Simulation summary

When PbF2 (Amm2) is calculated with r²SCAN, the formation energy ΔE$_{cp}$ relative to the most competing phases is 15 meV atom⁻¹.
We ran r2SCAN+rVV10 on HfMoTe (P4/nmm) and found that its formation energy ΔE$_{cp}$ relative to the most competing phases is 151 meV atom⁻¹ and its density of states at the Fermi level is 0.26 per eV per atom.
We ran r2SCAN+rVV10 on tetragonal CsBrF (I4/mmm, #139) and found that its formation energy ΔE$_{cp}$ relative to the most competing phases is -20 meV atom⁻¹.
When rhombohedral NaSnP (R3m, #160) is calculated with r2SCAN+rVV10, the formation energy ΔE$_{cp}$ relative to the most competing phases is 13 meV atom⁻¹.
When cubic Ir$_4$Zn$_3$Ge (Im$\bar{3}$m, #229) is calculated with r²SCAN, the formation energy ΔE$_{cp}$ relative to the most competing phases is 9 meV atom⁻¹ and the density of states at the Fermi level is 0.24 per eV per atom.
We ran r²SCAN on tetragonal PaZrPt$_4$ (I4mm, #107) and found that its formation energy ΔE$_{cp}$ relative to the most competing phases is 0 meV atom⁻¹ and its density of states at the Fermi level is 0.32 per eV per atom.
When hexagonal Ru$_2$Ir$_7$C (P$\bar{6}$m2, #187) is calculated with r²SCAN, the formation energy ΔE$_{cp}$ relative to the most competing phases is 124 meV atom⁻¹ and the density of states at the Fermi level is 0.84 per eV per atom.
When rhombohedral Th$_5$Si$_4$Te$_3$ (R3m, #160) is calculated with r²SCAN (remark: with spin-orbit coupling), the formation energy ΔE$_{cp}$ relative to the most competing phases is 41 meV atom⁻¹.
We ran r2SCAN+rVV10 on cubic LiAgTe (F$\bar{4}$3m, #216) and found that its formation energy ΔE$_{cp}$ relative to the most competing phases is 22 meV atom⁻¹.
When Th3Si3Br2 (C2/m) is calculated with r2SCAN+rVV10, the formation energy ΔE$_{cp}$ relative to the most competing phases is 61 meV atom⁻¹.
When BaLuTe2 (R-3m) is calculated with r²SCAN, the formation energy ΔE$_{cp}$ relative to the most competing phases is 54 meV atom⁻¹ and the density of states at the Fermi level is 0.44 per eV per atom.
When cubic Sr$_3$CaPd (Pm$\bar{3}$m, #221) is calculated with r²SCAN, the formation energy ΔE$_{cp}$ relative to the most competing phases is 53 meV atom⁻¹ and the density of states at the Fermi level is 0.65 per eV per atom.